Calculated properties

Formula, Symmetry, System, Method, Ionization energy [eV]
Sc2InN3 (001), "Immm, orthorhombic", thickness t = 19.2 Å, PBEsol, 3.7
W2S3Se, Pm, "sheet, 1 layer", LDA, 5.8